Simulation summary

Tm2CaO4 in Fd-3m, No. 227, temperature: 600, mass of: Tm, mass: 45.0
functional: Boltzmann equation in r2SCAN, with Tm's mass set to 45
wave-like tunneling fraction of the lattice thermal conductivity at 600 K from the Boltzmann transport equation in r2SCAN with the mass of one element altered: 7.74 %
r2SCAN BTE 4ph share of heat-carrying phonon scattering at T = 600 K with mass substitution on one element: 6.6 %
κ-weighted median phonon MFP at 600 K with mass substitution on one element (Boltzmann transport, r2SCAN meta-GGA): 41.5 nm
lattice thermal conductivity along the a axis at 600 K from the Boltzmann transport equation in r2SCAN with the atomic mass of one element changed: 9.11 W/mK
b-axis lattice thermal conductivity at 600 K (BTE, r2SCAN) with the atomic mass of one element changed: 9.11 W/mK
κ_ph ∥ c (600 K, phonon BTE, DFT-r2SCAN, modified mass for one element): 9.11 W/mK

Be3CdSe4 in R3m, No. 160
functional: r2SCAN meta-GGA
net magnetic moment μ: 0.00 μ_B/atom

Sr2Pd in C2/m
functional: r2SCAN+rVV10, from the Fermi surface
average plasma frequency ω_p: 2.56 eV

Ta2HfC3 in Immm, No. 71
functional: r2SCAN meta-GGA
bandwidth of hyperbolic dispersion: 0.00 eV
chroma C*: 23
CIE 1976 lightness (L*): 67
CIELAB a*: 14
CIE 1976 colour parameter b*: 18.2
minimum plasma energy over polarizations: 6.22 eV

CdAg2SiSe2S2 in C2, No. 5
functional: HSE06 hybrid DFT
HSE06 birefringence at 248 nm: 0.182
real part of the complex refractive index at 248 nm from HSE06 bands: 2.80

NiFe7 in Im-3m, No. 229
functional: r2SCAN, from the optical spectrum
conduction-electron plasma energy: 5.92 eV

Sn4Cu3CaO12 in Im-3, No. 204
functional: r2SCAN+U
formation enthalpy: -1.76 eV per atom

(041)-oriented AuSi surface in Cmcm, No. 63
functional: r2SCAN meta-GGA
surface energy σ: 0.71 J/m²

AuLiO2 in I4122, No. 98
functional: r2SCAN meta-GGA
V/N: 11.8 Å³ per atom

Pb5Sb8S17 in C2/c, (021) surface
functional: r2SCAN+rVV10
remark: perhaps lowered by a distortion
surface energy σ: 0.41 J/m²

Cu3VTe3Se in R3m
functional: Boltzmann equation in r2SCAN
κ_L,max/κ_L,min at room temperature (r2SCAN, BTE): 1.02
lattice thermal conductivity along the least conductive direction at room temperature (BTE, r2SCAN): 6.00 W/mK
mean relative phonon linewidth at room temperature (r2SCAN): 1.1 %
Tr(κ_L)/3 at room temperature from DFT (r2SCAN) and the Boltzmann transport equation: 6.05 W/mK

BiHgSb in Cm, No. 8
functional: r2SCAN+rVV10
net magnetic moment μ: 0.00 μ_B/atom

Sc4CO in Imma
functional: r2SCAN with the coupling to phonons
linear specific heat coefficient γ_el (r2SCAN, incl. any SOC correction): 12.45 mJ/(mol K²)

Mg5SeS4 in I4/mmm
functional: HSE06 hybrid DFT
calculated smallest valence-to-conduction band separation at the same k-point: 3.66 eV
bandgap calculated with spin–orbit coupling (SOC): 3.43 eV

SnCdAg2SeS3 in Cm, No. 8
functional: r2SCAN meta-GGA
V/N: 25.3 Å³ per atom

tetragonal PbTiO3 in P4mm
functional: r2SCAN meta-GGA
remark: with a line 86% as strong at 513 cm⁻¹
phonon frequency ω of the strongest Raman-active mode with ω > 50 cm⁻¹: 248 cm-1

chalcopyrite SnMgAs2 in I-42d, No. 122
functional: DD-RSH-CAM with spin-orbit coupling
calculated bandgap: 1.38 eV

Sn3Rb2O7 in Pnma, No. 62
functional: r2SCAN meta-GGA
V/N: 14.8 Å³ per atom

rock-salt YAs in Fm-3m
functional: phonons alone in PBEsol, at 300 K
electron mean free path at room temperature: 27.6 nm

PtCaTeO6 in P312, No. 149
functional: r2SCAN meta-GGA
ion-clamped dielectric constant (r²SCAN): 4.25

Tb5SbTe5 in C2/m
functional: r2SCAN+rVV10
D_calc: 7.45 g/cm3
decomposition energy ΔE_d (compound minus competing phases): 1 meV per atom
electronic density of states at the Fermi level N(E_F): 0.31 per eV per atom

orthorhombic VPO4 in Cmcm, No. 63, temperature: 300, mass of: V, mass: 300.0
functional: Boltzmann equation in r2SCAN+U, with V's mass set to 300
remark: without scattering by spins
κ_lat,b(300 K) from r²SCAN+U BTE calculations with the mass of one atomic species changed: 17.95 W/mK
κ_L along c at room temperature (r2SCAN+U BTE, modified mass for one element): 15.36 W/mK

ilmenite-type NbNaO3 in R-3, No. 148
functional: Boltzmann equation in r2SCAN
off-diagonal share of the lattice thermal conductivity at room temperature from r2SCAN Boltzmann transport: 7.00 %
κ_L,max/κ_L,min at room temperature (r2SCAN, BTE): 2.10
lattice thermal conductivity along the least conductive direction at room temperature (BTE, r2SCAN): 2.91 W/mK
r2SCAN BTE mode-averaged phonon linewidth normalized by frequency at room temperature: 2.60 %
κ_l,avg at room temperature (r²SCAN): 5.05 W/mK

telluropalladinite (Pd9Te4), (011)-oriented surface
functional: r2SCAN meta-GGA
surface energy σ: 0.82 J/m²